First-principles data

Mo(110) with half a monolayer of O adsorbed at three-fold hollows in a (2×1) pattern, surface Mo atom (bonded to O and 10 Mo, and to O of the adsorbate; 1.0 Å below the adsorbate-free surface's top heavy atom) beside intact adsorbed benzaldehyde, coverage 0.89 per nm² / r2SCAN ΔSCF on r2SCAN+rVV10 geometries (remark: its lab check passed, but had no case like this) / Mo 3d5/2 XPS peak position on a Fermi-referenced binding-energy scale calibrated with one measured line: 228.28 eV / XPS chemical shift of Mo 3d5/2 from the substrate component: 0.38 eV / initial-state component of the Mo 3d5/2 binding energy shift with respect to the substrate line: 0.47 eV / screening component of the substrate-referenced molybdenum 3d5/2 binding-energy shift: -0.09 eV